Calculated properties

According to CHGNet 0.3.0 (machine-learned potential), ordered Mg0.2Hg0.8S0.8Se0.2 [R3m] ((0001) biaxial strain, ε = -1.6%) has a mean atomic volume of 26.7 Å^3/atom. At the PET-MAD-S 1.6 (machine-learned potential) level, Ga2InN2As [P3m1] shows a K0 of 112 GPa. At the HSE06 hybrid DFT level, TiNiCuAl [F-43m] (under an applied pressure of 8 GPa) shows a lowest optical phonon frequency at Γ (imaginary shown as negative) of 148.5 cm⁻¹. According to vdW-DF3-opt2, AgAlS2 [P3m1] (applied [0001]–[11-20] shear of +1.12%) has a calculated lowest direct band-gap energy E_dir of 1.753 eV. When unstrained AgAlS2 (chalcopyrite, I-42d) is measured, the band gap is 3.13 eV. At the PBEsol+DMFT level, VRhSb [F-43m] (under an applied pressure of 7.5 GPa) shows a maximum PM-phase persistent d-shell moment of 1.122 μB, a max. d-shell μ_inst of 2.180 μB and a ratio of the quasiparticle effective mass to the band mass of 2.021. At the GGA-PBEsol level, LaZnAs [P63/mmc] (remark: without LO-TO splitting) shows a highest optical phonon frequency at Γ of 246 cm⁻¹. According to AFQMC, Zn2SiO4 [I-42m] has an atomization energy per atom of 4.942 eV per atom. At the MACE-MPA-0 (machine-learned potential) level, Ba2Zn2SiIn [P-6m2] shows a mean atomic volume of 30.7 Å^3/atom.